DFT results

[HSE06 ΔSCF on r²SCAN+rVV10 geometries] hydroxyl-terminated α-Al2O3(0001) at a bridging OH coverage of 15.3 nm⁻², surface O atom (bonded to 2 Al, and to Ga of the adsorbate; level with the adsorbate-free surface's top heavy atom; one of 2 alike) beside the adsorbed product of the step O-H* + O-GaMe2* → (O)2GaMe* + CH4 (earlier: GaMe3 binds at O-H and loses Me as CH4), adsorbed at an areal density of 0.73/nm² (remark: its lab check passed, but had no case like this; the product may have lower forms): core-level O 1s binding energy (from the vacuum level of the adsorbate-free surface, calibrated to one measured line) = 533.95 eV, core-level O 1s binding-energy shift (relative to the substrate's own line) = -0.21 eV
[r2SCAN meta-GGA] a Ge dangling bond (backed by two Si and one Ge) near the interface of SiO2 on relaxed Si0.25Ge0.75(001), 1.4 Å into the Si0.25Ge0.75 from interface 1, total charge 0, reaction: Ge• + HCl → Ge-Cl + H (remark: one path at one site in one model; the released atom ends up bonded, not free; not checked against measurements): energy of the initial state relative to the neutral dangling bond alone and HCl in the gas = 0.57 eV, energy of the transition state relative to the neutral dangling bond alone and HCl in the gas = 1.46 eV, energy of the final state relative to the neutral dangling bond alone and HCl in the gas = 0.38 eV
[PBE0-D3(BJ) on r²SCAN+rVV10 geometries] Al2SiO5 in the amorphous state, reaction Al-O + NH3 → Al-NH2 + H-O of one molecule with one Al-O bond, reaction at the bond whose TS lies lowest of those examined (remark: barely checked against measurements; a learned potential made the glass; probably about 0.2 eV too low, to judge by coupled cluster on molecules; the search is unsure in glasses with a metal; the attacked bond doesn't fully break; includes the molecule's move from another atom, where it may react more easily): activation barrier (from the molecule's lowest state beside the bond) = 1.36 eV
[HSE06 on r²SCAN geometries] amorphous In-Zn oxide (In:Zn = 2:1), H atom (neighbours Zn at 1.81 Å (which has 3 O), In at 1.85 Å (4 O); nearest O at 2.52 and 2.64 Å) at interstitial H (charge -1; as H on metal; nearest metals Zn at 1.8 Å, In at 1.9 Å, Zn at 2.3 Å, Zn at 2.9 Å and In at 3.5 Å) (remark: such values missed their lab check, which had only other elements; a learned potential made the glass; usually not the lowest form at this charge): quadrupole coupling C_Q of ²H = 0.062 MHz, field-gradient asymmetry η = 0.22
[r2SCAN meta-GGA] amorphous mixed oxide of indium, gallium and zinc in the atomic proportions 1:1:2, Zn atom (bonded to 5 O; 3.84 Å from the defect) at an O vacancy (charge +2; the missing O was bonded to 2 Ga and 1 Zn; nearest metals Zn at 2.6 Å, Ga at 2.9 Å, Ga at 3.0 Å, Zn at 3.1 Å and Zn at 3.2 Å) (remark: not checked against measurements; a learned potential made the glass; includes a lasting rearrangement of the glass; without the cell's charged background, about 0.2 eV higher per unit of positive charge; with the core hole its sign may differ): initial-state Zn 1s binding-energy shift (relative to its element's mean in the defect-free film) = -0.27 eV, initial-state Zn 1s binding-energy shift (relative to the same atom without the defect) = -0.02 eV
[r²SCAN with HSE06 band edges] zircon-type ZrSiO4, Cu atom occupying a Si lattice site (Cu(Si)), dopant-favourable growth limit, (Δμ_Cu, Δμ_Si) = (-0.47, -7.11) eV with respect to the elements (remark: not checked against measurements): formation energy with Fermi level at valence band top (charge +1) = 2.87 eV, formation energy with Fermi level at valence band top (charge 0) = 3.67 eV, formation energy with Fermi level at valence band top (charge -1) = 5.34 eV, formation energy with Fermi level at valence band top (charge -2) = 8.36 eV, formation energy with Fermi level at valence band top (charge -3) = 13.38 eV, formation energy with Fermi level in mid gap = 1.92 eV
[optB88-vdW//rev-vdW-DF2] reaction Co(tmeda)Cl2(g) + 3 SiH3N(CH3)2(g) → CoSi2(s) + tmeda(g) + 3 HN(CH3)2(g) + SiCl2(g) + 3 H2(g), tmeda: tetramethylethylenediamine (remark: this method missed its lab check, putting depositions too far uphill): electronic reaction energy = 0.07 eV, reaction free energy with each gas at 1 bar (200 °C) = -2.27 eV, reaction free energy with each gas at 1 bar (300 °C) = -2.74 eV, reaction free energy with each gas at 1 bar (400 °C) = -3.21 eV
[DD-r²SCAN] wurtzite GaN (space group P63mc), Ca on Ga's site next to a vacancy of Ga, net spin 2 μB at charge +2 and 1 μB at charge +1 (remark: the same atoms are lower as another defect; the carrier changes its orbital on the way; from an extrapolated curve; such barriers missed their lab check, and real ones can be far lower): classical capture barrier from the configuration-coordinate curves (electron capture at charge +2) = 1.91 eV
[B3LYP-D4/C-PCM] intermediate in the aqueous cleavage of the Si-H bond of Si-H on the dimer of a nine-atom cage cut from Si(100) and capped with H (a cluster model of silicon) by water (helped by NH3), 3 further explicit waters, etchant at 1 mol/L, associative path; at this point: adduct: Si-H distance (bond to the leaving group) = 1.497 Å, Si-O distance (new bond) = 1.885 Å, angle between the new bond and the bond to the leaving group = 90 degrees
[HSE06 on r²SCAN geometries] amorphous gallium-zinc oxide (5:1 Ga:Zn), Ga atom (bonded to 4 O; to 5 O without the defect; 3.91 Å from the defect) at an O vacancy holding one H (charge -1; as H on metal; the missing O was bonded to 3 Ga; nearest metals Ga at 1.8 Å, Ga at 1.8 Å, Ga at 1.9 Å, Zn at 3.6 Å and Ga at 3.6 Å) (remark: such values missed their lab check; a learned potential made the glass; metals trap two of the electrons): quadrupole coupling C_Q of ⁷¹Ga = -23.5 MHz
[ωB97M-V//r²SCAN+rVV10] RuCp2 adsorbed on GaAs(100)-(2×2), ending in As dimers with one H each, adsorbed as the whole molecule, 0.78 per square nanometre (remark: not checked against measurements): adsorption energy (negative if bound) = -0.76 eV
[detailed balance with unit sticking on r²SCAN+rVV10//rev-vdW-DF2] cyclo[C(CHCH3)CHCHCHCH] adsorbed on Rh(100) (remark: the same calculation in rev-vdW-DF2 missed its lab check on binding energies): log10 of the desorption rate constant in s⁻¹ (200 °C) = -29.5, log10 of the desorption rate constant in s⁻¹ (300 °C) = -21.1, log10 of the desorption rate constant in s⁻¹ (400 °C) = -15.2
[transition-state theory on r²SCAN+rVV10] BPSG oxide with atomic ratios B/Si = 3/14 and P/Si = 2/14 (simulation cell Si28B6P4O75), reaction B-O + HBr → B-Br + H-O of one molecule with one B-O bond, for cleavage of one typical 1.36 Å bond between the B under attack (bound to 3 O) and the departing O (bound to 1 B and 1 Si, bond angle 137°) (remark: not checked against measurements; the glass is a bond-switching model; the attacked bond doesn't fully break; no tunnelling or back reaction): log10 of the prefactor in s⁻¹ (including the zero-point term, 900 °C) = 13.1
[transition-state theory on RPBE with r²SCAN+rVV10's prefactor] a single Ni adatom at an A step (with a square microfacet) of Au(111) (remark: the same calculation in r2SCAN+rVV10 missed its lab check on barriers; only a scale, as the barrier is under 3 kT): rate per path of hopping on the terrace (400 °C) = 1.1e+11 s⁻¹
[r²SCAN+rVV10] α-cristobalite SiO2(101) with 4.9 single silanols per nm², band of the Si-O stretch of OH bonded to Si (mixed with the motion of the slab's own bonds; the higher in wavenumber of 2 such; 2 modes per cell) at the reacting site after the step O-SiMe3* + HfCl4 → O-HfCl3* + SiMe3Cl (earlier: SiMe3(NMe2) binds at O-H and loses NMe2 as HNMe2), 1.6 nm² cell (remark: not checked against measurements; the product may have lower forms): infrared intensity (per cell, field normal to the surface) = 17 km/mol
[HSE06 hybrid DFT] zinc-blende InP (space group F-43m), Cr on In's site, in its lowest form at each charge: lowest principal value of the elastic dipole (positive if it expands the crystal) (charge -1, Fermi level at the valence band top) = -6.0 eV, middle principal value of the elastic dipole (positive if it expands the crystal) (charge -1, Fermi level at the valence band top) = -1.9 eV, highest principal value of the elastic dipole (positive if it expands the crystal) (charge -1, Fermi level at the valence band top) = -1.9 eV
[r2SCAN meta-GGA] Ti at the Rh(111)/N-terminated wurtzite AlN(000-1) coincidence interface, on the highest-compression Rh site, 1 solute per 0.75 nm², 4:3 surface-cell ratio, 30° in-plane rotation, AlN under -0.1% and -0.1% strain (remark: not checked against measurements; an idealized interface, with no sites tried inside the AlN): segregation energy from a substitutional site in bulk Rh (negative if bound) = -0.24 eV
[GGA-PBEsol] cubic aluminium (space group Fm-3m, No. 225), substitutional Re on the Al site at the 1/2⟨110⟩ 60° dislocation, 1/2⟨110⟩(111) slip system, dislocation line along ⟨110⟩, one defect every 8.5 Å along the dislocation: distance from Re to its nearest atom (in the bulk) = 2.75 Å, Löwdin charge of Re (in the bulk) = 0.10 e
[HSE06-D3(BJ)//r²SCAN+rVV10 with a ωB97M-V cluster correction] Ge(100)-(2×1), with one OH and one H on each dimer, and every OH on the same side of the row, etch step (*Ge)2(*GeH)Ge(OH) + HF(g) + HF(g) → (*Ge)2(*GeH)GeF + HF(g) + H2O(g) (HF replacing OH, with a second HF as the proton's relay), at the Ge that starts bonded to O at 1.80, Ge at 2.44, Ge at 2.45 and Ge at 2.52 Å, whose 1.80 Å bond breaks, 1.28 nm² cell (remark: r2SCAN+rVV10 missed its lab check on barriers): activation barrier (from the adsorbed state) = 0.66 eV, transition-state energy (relative to the separated reactants) = -0.87 eV, reverse barrier (from the adsorbed products) = 0.34 eV, overall barrier (largest rise from any state to a later one, desorption included) = 1.27 eV
[r2SCAN meta-GGA] hexagonal tungsten monocarbide (space group P-6m2, No. 187), isolated 1.28 nm thick (0001) slab, ordered array of 6.8 hydrogen adatoms per nm² on the upper face of 9 atomic layers ending in tungsten on both sides: density of states at the Fermi level (per atom of the conductor) = 0.261 states/(eV atom)
[r²SCAN+rVV10] tetragonal (P42/nmc) Hf0.75Zr0.25O2 with Si on 6.25% of the cation sites, stress-free, one quasi-random Hf23Zr7Si2O64 cell (remark: the tetragonal cell is distorted, and is tetragonal only on average): mean Bader charge of Si = 3.31 e, mean Bader charge of Hf = 2.74 e, mean Bader charge of Zr = 2.70 e, mean Bader charge of O = -1.38 e
[r²SCAN molecular dynamics] (100) surface of TiN, initially bare, where 1.4 N per nm² are each replaced by 3 F, recoil ejection of TiF2 from the surface, 9.158 eV recoil along the outward surface normal applied to TiF2 as a unit, bridging ligands included, 4 Ti-N and 4 F-Ti surface bonds, Ti 1.79 Å beneath the topmost atom, 0.71 nm² supercell, T = 0 K, single MD trajectory: largest displacement in the slab (as the TiF2 comes clear) = 0.25 Å
[HSE06 hybrid DFT] O vacancy in the vicinity of the a-HfO2/a-La2O3 interface, 3.2 Å from interface 2 in a-HfO2, coordinated by 3 Hf (remark: one site in one model; the glass itself may hold the carrier; this method missed its lab check): transition level above valence band of amorphous La2O3 (0/-1) = 4.04 eV, transition level below conduction band of amorphous La2O3 (0/-1) = 0.68 eV, transition level above valence band of amorphous HfO2 (0/-1) = 4.79 eV, transition level below conduction band of amorphous HfO2 (0/-1) = 0.76 eV, transition level above valence band of amorphous La2O3 (-1/-2) = 4.20 eV, transition level below conduction band of amorphous La2O3 (-1/-2) = 0.52 eV
[ωB97M-V/SMD//B3LYP-D4] HF2⁻ attack on an Al(NH2)2(NH3)-NHAl(NH2)2(NH3) cluster representing AlN with Al–N bond rupture in aqueous medium, microsolvated by 3 extra waters, 1 mol/L etchant, metal binds the entering ligand first (remark: this method missed its lab check; the metal has fewer neighbors than in many solids, so may react far more easily than its film; the metal may hold too few waters; ωB97M-V's barriers on metals are below measured ones; forms with a further bridge, which can be much lower, were left out): gas-phase electronic part of the Gibbs energy barrier at 25 °C = 56.8 kJ/mol, continuum solvation part of the Gibbs energy barrier at 25 °C = -10.3 kJ/mol, zero-point part of the Gibbs energy barrier at 25 °C = -3.5 kJ/mol, thermal enthalpy part of the Gibbs energy barrier at 25 °C = -0.5 kJ/mol, entropic (-TΔS) part of the Gibbs energy barrier at 25 °C = 1.2 kJ/mol